First-principles data

At the HSE06 on r2SCAN+rVV10 geometries level, a freestanding (100)-oriented antipolar Pbca ZrO2 thin film with a thickness of 4 cation layers (10.1 x 5.3 x 5.1 Å reference cell for hkl, uncovered surfaces) (remark: this method missed its lab check; the k-mesh can miss a band edge) shows an ionization energy (IE) from the bulk VBM to the mean vacuum level of the two faces of 8.51 eV.
At the HSE06 on r2SCAN+rVV10 geometries level, a freestanding (100)-oriented antipolar Pbca HfO2 thin film with a thickness of 6 cation layers (Miller indices referred to a 10.0 × 5.2 × 5.0 Å cell, under +1.5% biaxial strain, clean surfaces) (remark: this method missed its lab check; it may have no barrier to the lower form; only metastable; the k-mesh can miss a band edge) shows an ionization energy (IE) from the bulk VBM to the mean vacuum level of the two faces of 8.83 eV.
According to one-shot HSE06 on r2SCAN+rVV10 orbitals and geometries, a free-standing (011) film of 8 cation layers cut from polar orthorhombic (Pca21) Hf0.5Zr0.5O2 (polar axis c, Hf and Zr in alternate planes, with 1 HCl taken up on each face per 37 Å² cell) (remark: not checked against measurements; it may have no barrier to the lower form; sensitive to the arrangement of H; only metastable; the k-mesh can miss a band edge) has an ionization potential E_vac − E_VBM at the positively polarized surface of 6.32 eV, an ionization energy of the negative polar surface of 8.92 eV, an electron affinity of the positive polar surface of 2.25 eV, an electron affinity (EA) on the face with negative polarisation charge of 4.86 eV and a calculated E_gap (counting any surface states) of 4.07 eV.
According to r2SCAN+rVV10, the 10-cation-layer free-standing (11-20) slab of hexagonal wurtzite ZnO (P63mc) (in-plane cell optimized, areas taken as A_0 (as cut), no surface passivation) (remark: the same calculation in HSE06 missed its lab check; the k-mesh can miss a band edge) has an ionization energy (IE) from the bulk VBM to the mean vacuum level of the two faces of 6.25 eV.